First-principles data

When Cd on InGaAs2(001) is calculated with r2SCAN, the interfacial energy γ is 0.562 J/m^2.
We ran r2SCAN on Sn/Si(001) and found that its interfacial energy γ is 0.654 J/m^2.
We ran r2SCAN on Bi on Si(111) and found that its interfacial energy γ is 0.483 J/m^2.
When LaGe/Ge(110) is calculated with r2SCAN, the interfacial energy γ is 0.490 J/m^2.